First-principles data

## iron nickel silicide (FeNiSi2) in P21
r²SCAN results
mass density: 6.58 g/cc
energy relative to competing phases: 6 meV per atom
cohesive energy (E_coh): 5.05 eV/atom
electronic density of states at the Fermi level N(EF): 0.13 per eV per atom

## Hf3Re3Si2C in P-62m
r²SCAN results
formation enthalpy: -0.6 eV/atom

## calcium titanium fluoride (Ca2TiF6) in P-3m1
r²SCAN results
mass density: 3.52 g/cc
cohesive energy (E_coh): 5.46 eV/atom

## potassium calcium antimonide (KCa2Sb2) in I4/mmm
r²SCAN results
maximum magnetic moment on an individual atom: 0.13 Bohr magnetons
volume magnetization μ0M: 0.00 T
E(lowest non-FM order) − E(FM): -12 meV per magnetic atom

## lithium cobalt oxide (Li4CoO4) in Cmcm
HSE results
magnetization M: 0.0 μB/atom

## lithium aluminum selenide (LiAlSe2) in Pna21
HSE06 with spin-orbit coupling results
Eg,dir − Eg (HSE06+SOC): 0.00 eV
spin–orbit lowering of the HSE06 gap Eg: 0.13 eV

## Tl2Zn2Pt3S6 in R-3m
r2SCAN+rVV10 results
formation enthalpy: -0.6 eV/atom

## bixbyite-type Zr2ON2 in Ibca
r2SCANh results
calculated minimum direct energy gap: 2.85 eV
mass density: 5.80 g/cc
energy relative to competing phases: 11 meV per atom

## lithium vanadium cobalt arsenide (Li2VCoAs2) in P-4m2
PBEsol+Gutzwiller results
mass enhancement in the Gutzwiller approximation: 1.17
Sommerfeld constant per mole of formula units from the Gutzwiller method: 11.1 mJ/(mol K²)
RMS local magnetic moment along one axis on the most magnetic site (Gutzwiller approximation): 1.74 Bohr magnetons

## intermetallic SrPd2Zn2 in I4/mmm
r2SCAN+rVV10 results
shear modulus G: 23 GPa
E: 64 GPa

## Ruddlesden-Popper K3Mn2F7
r2SCAN+U results
mass density: 3.17 g/cc
energy relative to competing phases: 0 meV per atom

## potassium tungsten oxide (K2WO4) in Fd-3m
HSE results
calculated minimum direct energy gap: 6.66 eV

## sodium magnesium niobium oxide (Na3Mg2NbO6) in C2/m
HSE results
calculated band gap: 5.3 eV

## intermetallic Ni2Au7Ga3 in P4/mmm
r²SCAN results
calculated band gap: 0.0 eV

## RbNiSnO4 in C2/m
r²SCAN results
calculated minimum direct energy gap: 0.63 eV

## MnNi2P2 in I4/mmm
r2SCAN+rVV10 results
magnetization M: 0.0 μB/atom

## magnesium zinc phosphide (MgZn2P2) in P-3m1
r2SCAN+rVV10 results
magnetization M: 0.0 μB/atom

## GeS in Cmcm
GGA-PBE results
magnetization M: 0.0 μB/atom

## tantalum niobium tungsten boride (Ta3NbWB5) in Amm2
GGA-PBE results
V/N: 11 Å³/atom

## strontium chromium oxide (SrCrO4) in I41/a
GGA-PBE results
magnetization M: 0.0 μB/atom

## intermetallic Li5GdBi3 in R-3m
GGA-PBE results
magnetization M: 0.8 μB/atom

## MgFe2P2 in Pbcm
GGA-PBEsol results
magnetization M: 0.0 μB/atom

## KThI4 in C2/c
r2SCAN+rVV10 results
ΔE_rxn for decomposition yielding solid iodine: 1.91 eV per I atom
first-step mass loss due to I release: 48.9 %

## calcium thorium molybdenum oxide (CaThMo2O6) in Pmn21
r²SCAN results
V/N: 13 Å³/atom

## hafnium iron silicide (Hf2FeSi2) in C2/m
r²SCAN results
V/N: 16 Å³/atom

## NaH2AsO4 in P21/c
r2SCAN+rVV10 results
compression modulus: 106 GPa

## lithium thallium lutetium fluoride (LiTl2LuF6) in Fm-3m, compare: mixture
PBEsol against the same mixture results
energy above the competing phase assemblage at the GGA-PBEsol level: 28 meV per atom

## Tl4BaSI4 in I4/m
r²SCAN results
mass density: 5.96 g/cc
energy relative to competing phases: 45 meV per atom
cohesive energy (E_coh): 2.88 eV/atom

## lithium yttrium telluride (LiYTe2) in P21/m
GGA-PBE results
mass density: 4.71 g/cc
energy relative to competing phases: 18 meV per atom
cohesive energy (E_coh): 3.96 eV/atom

## Tl2CdSnSe4 in I-42m
Slack's formula on r2SCAN+rVV10's elastic constants results
Slack-model lattice thermal conductivity κL at room temperature: 1.3 W/m·K

## LaMoO4 in P-1
r²SCAN results
calculated minimum direct energy gap: 0.86 eV

## nickel fluoride (NiF3) in P312
r²SCAN results
calculated band gap: 0.8 eV